DFT results

Formula; Symmetry; Case; Theory; Remark; Formation energy [eV]
Se; P3121; neutral H interstitial, 27-atom cell, from the pure elements; PBE+D4; doubtful: it includes the strain energy of another functional's geometry; 1.1
trigonal palladium thiophosphate; P-3m1; neutral P monovacancy (V_{P}), 26-atom simulation cell, with respect to the elemental phases; MACE-MPA-0 (machine-learned potential); doubtful: it includes the strain energy of another functional's geometry; 1.4
Nb2AsP; Imm2; neutral As-on-Nb antisite (next to 2 As and 4 P), 36-atom cell, from the pure elements; DFT-LDA; doubtful: it includes the strain energy of another functional's geometry; 3.6
cubic BeAu; P213; neutral Be monovacancy (V_{Be}), 32-site supercell, μ_Be at the Be-rich limit; PET-MAD-S 1.6 (machine-learned potential); -; 0.8
orthorhombic ZnCdSSe; Pmm2; neutral Zn-on-Cd antisite defect (Zn_{Cd}), biaxially strained by +0.75% in the (100) plane (tetragonal {100}), cell of 32 atoms, relative to the elemental phases; GGA-PBE; doubtful: it includes the strain energy of another functional's geometry; -0.4
trigonal Zn2Cd2Se2TeS; P3m1; neutral Zn monovacancy (V_{Zn}) (next to 3 S and 1 Se), 32-atom simulation cell, with respect to the elemental phases; GGA-PBEsol; -; 2.9
orthorhombic PtIrHf2Si2; Pmc21; neutral Si self-interstitial (Si_{i}), 24-atom simulation cell, with respect to the elemental phases; PET-MAD-S 1.6 (machine-learned potential); -; 4.5
rhombohedral Al5Mo; R-3c; neutral Mo monovacancy (V_{Mo}), 48-site supercell, μ_Al at the Al-rich limit; r²SCAN+rVV10; -; 1.7
stannic sulfide; -; neutral S-on-Sn antisite defect (S_{Sn}) in a sheet, 36-site supercell, μ_Sn at the Sn-rich limit; GGA-PBEsol; -; 3.3
trigonal Ta6CN2; P312; neutral N monovacancy (V_{N}) (site 1 of 2), 27-atom simulation cell, with respect to the elemental phases; vdW-DF; doubtful: it includes the strain energy of another functional's geometry; 3.8
zirconium sulfocarbide MAX phase; P63/mmc; neutral S monovacancy (V_{S}), 32-atom simulation cell, with respect to the elemental phases; DFT-LDA; doubtful: it includes the strain energy of another functional's geometry; 4.9
rhombohedral Bi2Ag4Ca; R-3m; neutral Bi self-interstitial (Bi_{i}), 28-atom simulation cell, with respect to the elemental phases; PET-MAD-S 1.6 (machine-learned potential); -; 1.8